Calculated properties

We ran r2SCAN on the (110) surface of In3Se4 (space group C2/m) (3.8 Å film) (remark: doubtful: a missing or small moment may come from starting with too little spin, or none) and found that its work function is 4.9 eV. We ran HSE06 on In substituting for Nb in NbCo2 (space group Fd-3m) (1 in 8) (remark: doubtful: it includes the strain energy of another functional's geometry) and found that its substitution energy is -10.1 eV. We ran PET-MAD-S 1.6 (machine-learned potential) on La₃PAs₂(100) surface (space group Immm, No. 71) (8.6-Å-thick slab) and found that its surface energy is 1.2 J/m2. We ran HSE03 on WAlO₄(110) surface (space group C2/m, No. 12) (4.8-Å-thick slab) and found that its ionization energy is 5.6 eV. We ran r2SCAN on the (010) surface of FeCo3Pt (space group P21/m) (3.6 Å film) and found that its net moment is 1.9 μB/atom. When Sn substituting for As in ZrNi5As (space group P4/mmm) (1 in 4) is calculated with MACE-MPA-0 (machine-learned potential), the substitution energy is 1.3 eV. When Cu₆MoO₈ (space group Pm3̄, No. 200) is calculated with HSE06, the largest spin moment on one atom is 1.413 μB. We ran PBEsol on Sc₅NO₅(100) surface (space group C2/m, No. 12) (9.4-Å-thick slab) and found that its computed band gap is 0.0 eV. We ran HSE06 on In2Al2P3Sb (space group R3m) and found that its density of states within about 0.4 eV of the Fermi level is 0.034 states/eV per atom. When a neutral Hf vacancy defect in half-Heusler HfRhAs (supercell of 24 atoms) is calculated with PBEsol+DMFT, the largest lasting moment of a d shell in the paramagnet is 0.090 μB and the largest instantaneous moment of a d shell is 1.121 μB. We ran rev-vdW-DF2 on Pd₃AuSn₆(112̄0) surface (space group R3̄m, No. 166) (6.6-Å-thick slab) (remark: doubtful) and found that its density of states within about 0.2 eV of the Fermi level is 0.520 states/eV per atom. When Ba2PtPd (space group P21/m) is calculated with r2SCAN, the volume is 30 Å³/atom.